DFT results

1. Sn(NMe2)4 adsorbed on W(110), with half a layer of O in threefold hollows (2×1), coverage 0.88 per nm², intact: vdW-DF2 (remark: at best metastable, as a reacted form is lower in r2SCAN+rVV10) shortest bond from adsorbate N to surface W 2.44 Å